First-principles data

- Pt2Ta (space group Cmcm): r²SCAN density 19.62 g/cm³, energy above competing phases -64 meV/atom, cohesive energy 7.26 eV/atom, states at Fermi level 0.35 per eV per atom
- perovskite-type CdGeO3: r²SCAN density 7.54 g/cm³, energy above competing phases 82 meV/atom, cohesive energy 4.26 eV/atom [expt.: CdGeO3 (diopside type, C2/c): density 5.7 g/cm³ (direct density measurement)]
- Rh2AuS4 (space group P2/m): r2SCAN+rVV10 density 6.07 g/cm³, energy above competing phases 162 meV/atom, cohesive energy 4.33 eV/atom, states at Fermi level 0.72 per eV per atom
- AgNb2Se4 (space group Cmce): r²SCAN density 6.31 g/cm³, energy above competing phases 17 meV/atom, cohesive energy 4.54 eV/atom
- Ga3CuAs2Se2 (space group P-4m2): r²SCAN density 5.40 g/cm³, energy above competing phases 9 meV/atom, cohesive energy 3.41 eV/atom
- GaZn7CdLiSe2S8 (space group P21): r²SCAN density 4.23 g/cm³, energy above competing phases 32 meV/atom, cohesive energy 3.18 eV/atom
- TaGa2SbO8 (space group P2/c): r²SCAN density 7.42 g/cm³, energy above competing phases 19 meV/atom, cohesive energy 5.43 eV/atom
- ThPd2La4Te8 (space group P21): r2SCAN+rVV10 density 7.17 g/cm³, energy above competing phases 16 meV/atom, cohesive energy 5.05 eV/atom